| compound | space group | case | expt. | functional | remark | result |
|---|---|---|---|---|---|---|
| PbSrTi2O6 | P4mm | on the lattice of BaSrTi2O6 | - | r2SCAN | - | hole effective mass (harmonic mean over directions) 1.542 m_e |
| Re4As6S3 | R3m | +2% uniaxial strain along [11-20], other dimensions held | - | PBEsol | - | average nearest-neighbour interatomic distance 2.391 Å; minimum distance from S to its nearest neighbors 2.317 Å; longest S bond length in the first coordination shell 2.336 Å |
| cotunnite hafnia | - | - | HfO2 (phase not stated): band gap 6.0 eV (gate dielectric) | HSE06@PBE | - | computed band-gap energy 5.2 eV |
| LiBiGe2O6 | P4/mmm, No. 123 | 12 GPa | - | r2SCAN | without LO-TO splitting | highest phonon wavenumber at q = 0 (without LO–TO splitting) 973 1/cm |